| Formula | Symmetry | Method | Result |
|---|---|---|---|
| orthorhombic Zr4C2As | Cmcm | r2SCAN meta-GGA | ρ × λ (worst axis) 47.4 ×10⁻¹⁶ Ω m² |
| tetragonal ScMgRh2 | P4/mmm | r2SCAN meta-GGA | ρ × λ (worst axis) 12.5 ×10⁻¹⁶ Ω m² |
| hexagonal ZrPt3Al2 | P6_3/mmc | r2SCAN meta-GGA | ρ × λ (worst axis) 21.4 ×10⁻¹⁶ Ω m² |
| tetragonal La2PbSe | I4_1/amd | r2SCAN+rVV10 | ρ × λ (worst axis) 85.4 ×10⁻¹⁶ Ω m² |
| tetragonal Pd4Cu | I4/mmm | r2SCAN meta-GGA | ρ × λ (worst axis) 9.88 ×10⁻¹⁶ Ω m²; transport spin polarization 16 % |
| orthorhombic Sc5TiZn6 | Cmmm | r2SCAN meta-GGA | ρ × λ (worst axis) 20.2 ×10⁻¹⁶ Ω m² |
| tetragonal Y4CBi2 | I4/mmm | r2SCAN+rVV10 | ρ × λ (worst axis) 26.5 ×10⁻¹⁶ Ω m²; transport spin polarization 19 % |
| tetragonal PtCuAg | I4mm | r2SCAN meta-GGA | ρ × λ (worst axis) 12.5 ×10⁻¹⁶ Ω m² |
| orthorhombic Ca3Rh2In2 | Pbcm | r2SCAN meta-GGA | ρ × λ (worst axis) 47.1 ×10⁻¹⁶ Ω m² |
| orthorhombic ZrNiB4 | Cmmm | r2SCAN meta-GGA | ρ × λ (worst axis) 22.2 ×10⁻¹⁶ Ω m² |
| monoclinic La2NiGa | P2_1/m | r2SCAN meta-GGA | ρ × λ (worst axis) 32.5 ×10⁻¹⁶ Ω m² |
| Zr2ZnB2 | Cmmm | r2SCAN meta-GGA | ρ × λ (worst axis) 26.4 ×10⁻¹⁶ Ω m² |